Computed values

compound & space group & theory & ratio of the DOS at E$_{F}$ to the average DOS on the emptier side & emptier-side mean DOS ⟨N(E)⟩ [per eV per atom] \\
\hline
Li$_{3}$Pd$_{2}$Sc$_{3}$Sn$_{3}$ & P3m1, No. 156 & r2SCAN meta-GGA & 0.24 & 0.38 \\
RbTaTe$_{3}$ & P6$_{3}$/mmc, No. 194 & r2SCAN meta-GGA & 0.57 & 0.59 \\